We ran r²SCAN+D3(BJ) on a neutral P vacancy (5-fold site) in CuP2 (space group P21/c) (24-atom cell, P-rich) (remark: doubtful: it includes the strain energy of another functional's geometry) and found that its defect formation energy is 2.57 eV.
We ran r²SCAN on a substitutional Ga impurity at the Si site (Ga_Si) (site 5 of 9) in rhombohedral GeSi9 (space group R3m) (1 in every 36 substituted) (remark: doubtful: two programs disagree under PBEsol) and found that its cell spin magnetic moment is 0.482 Bohr magnetons.
We ran HSE06@PBE on a neutral H interstitial in Si2CO6 (space group C2) (36-atom cell) (remark: doubtful) and found that its computed widest band gap in the vicinity of the Fermi level is 3.658 eV.
We ran GGA-PBEsol on a neutral S vacancy defect (v_S) in a sheet of WS2 (36-atom simulation cell, W-rich chemical potentials) (remark: doubtful: it includes the strain energy of another functional's geometry) and found that its defect formation energy is 1.94 eV.
When a substitutional S impurity at the N site (S_N) in monoclinic Ca2InN (space group P2_1/m) (1 in every 8 substituted) is calculated with r²SCAN, the ΔE_sub is -2.39 eV.
When a substitutional Ta impurity at the Ti site (Ta_Ti) (site 2 of 2) in orthorhombic Ti3VSi8 (space group C222) (1 in every 6 substituted) is calculated with GGA-PBEsol, the lattice parameter a is 8.130 Å, the cell parameter along the b axis is 8.473 Å, the c is 4.725 Å, the average bond length at the dopant site (10 nearest neighbors) is 2.682 Å and the ΔV_atom/V_atom is 0.490 %.
When the (10-10) surface plane of trigonal TiNb2CN2 (space group P-3m1) (10.7 Å slab) is calculated with LDA (remark: doubtful: it includes the strain energy of another functional's geometry), the surface energy is 2.88 J m⁻².
When orthorhombic HfTiSi4 (space group F222) is calculated with MACE-MPA-0 (machine-learned potential), the V/N is 15.2 A^3/atom.
We ran LDA on the (0001) surface plane of hexagonal Nb3Te4 (space group P6_3/m) (9.1 Å slab) and found that its near-Fermi-level density of states (DOS, window half-width ≈ 0.2 eV) is 0.876 states/eV per atom.
When the (101) surface of Th2Cu (space group I4/mcm) (8.9 Å film) is calculated with r²SCAN, the mean nearest-neighbour (NN) spacing is 2.902 Å, the z_max − z_min of the slab's atomic positions is 7.224 Å and the shortest interatomic distance is 2.809 Å.
We ran r²SCAN on neutral He in an interstitial position (He_i) in trigonal Rh3Si2 (space group P-3m1) ((0001) biaxial strain ε = -1%, 30-atom cell, Si-rich limit) (remark: doubtful: it includes the strain energy of another functional's geometry) and found that its defect formation energy is 2.09 eV.
We ran LDA on HfTi5N6 (space group C2/m) and found that its lattice parameter a is 9.914 Å, its cell parameter along the b axis is 2.997 Å, its c is 8.463 Å, its ρ_calc is 7.328 g/cm³, its mean nearest-neighbour (NN) spacing is 2.076 Å and its angle β between the conventional lattice vectors a and c is 115.2 °.
When trigonal Al2NP (space group P3m1) is calculated with SevenNet-0 (machine-learned potential), the B_0 is 90 GPa.
We ran GGA-PBEsol on the (100) surface plane of tetragonal Cs2PdI6 (space group I4/mmm) (13.8 Å slab) (remark: doubtful: it includes the strain energy of another functional's geometry) and found that its surface energy is 0.13 J m⁻².
When a substitutional Mn impurity at the Ti site (Mn_Ti) in trigonal Ta2TiMoC2 (space group P3m1) (1 in every 4 substituted) is calculated with GGA-PBEsol, the near-Fermi-level density of states (DOS, window half-width ≈ 0.4 eV) is 0.472 states/eV per atom, the spin polarisation near the Fermi level is 3.10 %, the cell spin magnetic moment is 0.506 Bohr magnetons and the largest on-site spin moment is 0.928 Bohr magnetons.
We ran GGA-PBEsol on a neutral O vacancy defect (v_O) (6-fold site) in tetragonal Sr2TiSnO6 (space group I4/m) (30 atoms per supercell) and found that its average displacement of first-nearest-neighbor atoms away from the defect site is -0.107 Å and its largest displacement magnitude among host-lattice atoms is 0.332 Å.